{"formula": "Pd2Se", "sg": "Pnma", "case": "(111) surface", "xc": "r2SCAN+rVV10", "WF [eV]": 5.13}
{"formula": "monoclinic Sc4SbS3", "sg": "C2/m, No. 12", "xc": "r2SCAN+rVV10", "modulus of rigidity [GPa]": 57, "Young's modulus E [GPa]": 142}
{"formula": "tetragonal Mg15Zn16SnS32", "sg": "I-4m2, No. 119", "xc": "r2SCANh", "computed band gap including spin-orbit coupling [eV]": 2.11, "mass density [g cm⁻³]": 3.11, "ΔE vs. competing phases [meV atom⁻¹]": 53}
{"formula": "monoclinic La2MgNbO6", "sg": "P2_1/c, No. 14", "case": "interstitial He atom", "xc": "DFT (r2SCAN)", "binding energy for single-He insertion [eV]": -1.80, "relaxation volume of one He interstitial [Å^3]": 6.0, "change in the cell's net magnetic moment due to a single helium interstitial [μB]": 0.00}
{"formula": "monoclinic Hg2CdTe3", "sg": "Cc, No. 9", "case": "interstitial C atom", "xc": "r2SCAN+rVV10", "binding energy for single-C insertion [eV]": -4.90, "relaxation volume of one C interstitial [Å^3]": -4.3, "change in the cell's net magnetic moment due to a single carbon interstitial [μB]": 0.00}
{"formula": "Li6Ni9(PO4)8", "sg": "P-1", "xc": "r2SCAN+U", "computed Eg^dir [eV]": 2.42}
{"formula": "tetragonal BaAl4", "sg": "I4/mmm, No. 139", "case": "(101) face", "xc": "DFT (PBEsol)", "WF [eV]": 2.57}
{"formula": "layered perovskite K2MgF4", "xc": "DD-r2SCANH", "computed band gap [eV]": 12.78}
{"formula": "DyFe2SiC", "sg": "Cmcm", "case": "(110) surface", "xc": "DFT (r2SCAN)", "WF [eV]": 2.91}
{"formula": "CaV4O9", "sg": "P4/n", "xc": "DFT (r2SCAN)", "mass density [g cm⁻³]": 3.74, "ΔE vs. competing phases [meV atom⁻¹]": 20, "cohesive energy [eV atom⁻¹]": 6.09}
{"formula": "tetragonal BaAl3Si", "sg": "I4mm, No. 107", "case": "(110) face", "xc": "DFT (r2SCAN)", "WF [eV]": 3.40}
{"formula": "monoclinic Ti5N2", "sg": "C2/c, No. 15", "case": "(100) face", "xc": "DFT (PBEsol)", "surface formation energy [J/m²]": 2.41}
{"formula": "tetragonal perovskite PbVO3", "case": "element: O, face: (1 0 0)", "xc": "r2SCAN+U", "surface oxygen vacancy formation energy [eV]": 3.43}
{"formula": "aragonite-type LaBO3", "xc": "hybrid DFT (HSE06)", "computed band gap [eV]": 6.74}
{"formula": "monoclinic GeO2", "sg": "C2/m, No. 12", "xc": "r2SCAN+U", "E_form [eV atom⁻¹]": -1.87, "lab value": "GeO2 (phase not stated): formation enthalpy = -551 kJ/mol (298 K)"}
{"formula": "hexagonal Zr3Nb2Ge3", "sg": "P6_3/mcm, No. 193", "xc": "DFT (r2SCAN)", "net magnetization [Bohr magnetons per atom]": 0.00}
{"formula": "orthorhombic LaPtSi2", "sg": "Cmcm, No. 63", "case": "(150) face", "xc": "DFT (r2SCAN)", "surface formation energy [J/m²]": 1.30}
{"formula": "AgMo6S8", "sg": "R-3", "case": "(11-20) surface", "xc": "DFT (r2SCAN)", "WF [eV]": 5.40}
{"formula": "ScNi", "sg": "Pm-3m", "case": "(211) surface, no spin", "xc": "DFT (PBEsol)", "WF [eV]": 3.33}
{"formula": "triclinic Ba8Sr7Bi8In8VO48", "sg": "P1, No. 1", "xc": "DFT (PBEsol)", "remark": "the magnetic order is undecided", "largest atom-resolved magnetic moment [μB]": 0.11, "magnetisation μ0M [T]": 0.01, "Fermi-level spin polarization magnitude [%]": 11}
{"formula": "rhombohedral ordered LaTe0.25S0.75", "sg": "R-3m, No. 166", "case": "(01-18) face", "xc": "DFT (LDA)", "surface formation energy [J/m²]": 0.71}
{"formula": "tetragonal ordered ZnTe0.25Se0.5S0.25", "sg": "I-42m, No. 121", "xc": "HSE06+D3", "net magnetization [Bohr magnetons per atom]": 0.00}
{"formula": "La2Be2GeO7", "sg": "P-421m", "xc": "DFT (r2SCAN)", "mass density [g cm⁻³]": 5.45, "ΔE vs. competing phases [meV atom⁻¹]": -21, "cohesive energy [eV atom⁻¹]": 6.37}
{"formula": "trigonal Ti9C4O2", "sg": "P-3c1, No. 165", "xc": "DFT (r2SCAN)", "modulus of rigidity [GPa]": 100, "Young's modulus E [GPa]": 258}